Rb2Te3 (space group Pnma, No. 62) by r2SCAN+rVV10 with HSE06 band edges -> p type limit above valence band -0.47 eV
celestine (SrSO4) (space group Pnma, No. 62) by r2SCAN with HSE06 band edges (remark: only lower bounds) -> p type limit above valence band 1.20 eV, n type limit below conduction band 2.49 eV
ZnIn2Se2S2 (space group P1) by r2SCAN+rVV10 with HSE06 band edges -> p type limit above valence band 0.95 eV, n type limit below conduction band 0.07 eV
NiMgSrH4 (space group P213, No. 198) by r2SCAN with HSE06 band edges -> p type limit above valence band 0.41 eV, n type limit below conduction band 0.53 eV
LiNbO3-type SnZnO3 (space group R3c, No. 161) by r2SCAN with HSE06 band edges -> p type limit above valence band 1.81 eV, n type limit below conduction band -0.87 eV
GaPSeS3 (space group P1, No. 1) by r2SCAN with HSE06 band edges -> p type limit above valence band 0.26 eV, n type limit below conduction band 0.64 eV
monoclinic TaBiBa2O6 by r2SCAN with HSE06 band edges (remark: The perfect crystal gains by a distortion that a defect or a carrier set off in another calculation, so it is probably unstable at 0 K, and these numbers are for the undistorted form) -> p type limit above valence band 0.80 eV
BaBe2Si2O7 (space group Pmn21) by r2SCAN with HSE06 band edges (remark: only lower bounds) -> p type limit above valence band 1.48 eV, n type limit below conduction band 1.54 eV
In6Se7 (space group P21/m, No. 11) by r2SCAN+rVV10 with HSE06 band edges -> p type limit above valence band -0.29 eV, n type limit below conduction band 0.27 eV
chalcopyrite AgGaSe2 (space group I-42d) by r2SCAN+rVV10 with HSE06 band edges -> p type limit above valence band -0.25 eV, n type limit below conduction band 0.42 eV
Ca3B2O6 (space group R-3c, No. 167) by r2SCAN with HSE06 band edges (remark: only lower bounds) -> p type limit above valence band 0.60 eV, n type limit below conduction band 1.26 eV
CaC2 (space group I4/mmm, No. 139) by r2SCAN with HSE06 band edges -> p type limit above valence band 2.58 eV, n type limit below conduction band -1.50 eV
ordered Hg0.5Zn0.5S (space group P-4m2, No. 115) by r2SCAN with HSE06 band edges -> p type limit above valence band -0.05 eV, n type limit below conduction band -0.22 eV
VO5P (space group P4/n, No. 85) by r2SCAN+rVV10 with HSE06 band edges (remark: only lower bounds) -> p type limit above valence band 1.32 eV, n type limit below conduction band -0.88 eV
MgHgSe2 (space group P-4m2) by r2SCAN+rVV10 with HSE06 band edges -> p type limit above valence band 0.19 eV, n type limit below conduction band -0.34 eV
Sr3BO3P (space group P63/mmc, No. 194) by r2SCAN with HSE06 band edges (remark: only lower bounds) -> p type limit above valence band 0.05 eV